rVV10 gives rhombohedral tin cadmium titanium telluride (SnCdTiTe4) in R3m, rhombohedral a formation energy of -0.33 eV per atom.

PET-OMAD-S+D3(BJ) (machine-learned potential) gives alpha-quartz O2Si in P3221, trigonal (under biaxial strain of -1% in the (0001) plane) an energy relative to the unstrained cell of 0.634 meV/atom and a mean in-plane stress, positive in tension of -0.841 GPa.

LDA predicts that trigonal SSe3Ti2 in P3m1, trigonal has a volume of 19.2 Å³ per atom.

PBE+D3(BJ) gives monoclinic S5Se3Ta2W2 in Cm, monoclinic (under biaxial strain of +4.5% in the (100) plane) a calculated band gap of 0.00 eV.